grain-boundary diffusion of C along the Σ11 (113)[1-10] symmetric tilt boundary of fcc Au by r²SCAN (remark: this method missed its lab check) => segregation energy relative to the most stable site in bulk Au (negative = favourable) -0.55 eV